Simulation summary

| Compound | Case | Theory | Remark | Quadrupole interaction constant C_Q of the ⁷¹Ga nucleus [MHz] | η (EFG) |
|---|---|---|---|---|---|
| reduced-density amorphous InGaZnO4 (ρ = 4.75 g cm⁻³) | Ga atom (neighbours O at 1.83, 1.85 and 1.86 Å; H at 1.60 Å; nearest metal Zn at 3.12 Å; 1.6 Å from the defect) at an O vacancy holding one H (charge +1; as H on metal; the missing O was bonded to 2 In, 1 Ga and 1 Zn; nearest metals Zn at 2.1 Å, Ga at 2.2 Å, In at 2.6 Å, In at 2.7 Å and Ga at 3.3 Å) | HSE06 on r²SCAN geometries | such values missed their lab check; a learned potential made the glass | 11.6 | 0.66 |